Calculated properties

PET-OMat-S (machine-learned potential) run on Ti₃Mo₂C₂N₃ (space group R3m) (remark: without LO-TO splitting) finished: highest zone-center phonon frequency = 661 cm-1